Within HSE06+D3(BJ), C3H6N8 in No. 2 (at 2 GPa) is found to have a calculated lowest direct band-gap energy E_dir of 5.283 eV.